crystal	space group	system	theory	result
RuCuAl	Fmmm	-	HSE	atomic volume 13 Å^3/atom
SiC	Cmmm	+4.5% shear strain between [010] and [100]	HSE06+D3(BJ)	E_strained − E_unstrained 1.343 meV/atom; σ_shear 0.742 GPa